LaGaBi2 [P6/mmm, No. 191], neutral La-site vacancy (VLa), La-rich growth conditions
functional: r²SCAN+rVV10
defect formation energy: 4.95 eV